Calculated properties

the gas-phase dissociative ionization e⁻ + MoCl(PMe3)2 → MoCl(PMe3) + PMe3⁺ + 2 e⁻ / r2SCAN-D4//ωB97X-D3(BJ) (remark: not checked against measurements) / thermochemical threshold at 0 K 8.44 eV
gas-phase electron-impact dissociative ionization e + Ru(OAc)2 → Ru(OAc)⁺ + OAc + 2e / r2SCAN-D4//ωB97X-D3(BJ) (remark: not checked against measurements) / thermochemical threshold at 0 K 11.70 eV